DFT results

crystal & symmetry & case & method & remark & result \\
\hline
trigonal ordered ZrS$_{0.5}$Se$_{0.5}$Te & #156 & uniaxial strain ε = +2% along [1-100] & PBE+D3(BJ) & - & energy relative to the unstrained cell 2.522 meV/atom; uniaxial stress, positive in tension 1.572 GPa \\
NaScHf2O6 & I-42m & - & SevenNet-l3i5 (machine-learned potential) & - & energy of formation -3.1 eV per atom \\
tetragonal ordered LaScSn$_{0.5}$Si$_{0.5}$ & #107 & - & PET-OMAD-S (machine-learned potential) & - & shear modulus (Hill average) 24.59 GPa; Young's modulus (Hill average) 65.03 GPa; elastic constant C11 134.3 GPa; elastic constant C12 2.79 GPa; elastic constant C13 38.90 GPa; elastic constant C33 122.8 GPa \\
B4Al2N5P & P3m1 & - & MACE-MPA-0 (machine-learned potential) & without LO-TO splitting & top optical phonon 1125 cm⁻¹ \\